First-principles data

BiAs$_2$InSe$_2$Te$_4$ in Pm, #6, -3% biaxial strain in the (001) plane by sX-LDA (remark: doubtful: the gap is so narrow that the bands may be crossed or inverted) => calculated E$_g$ (direct) 0.138 eV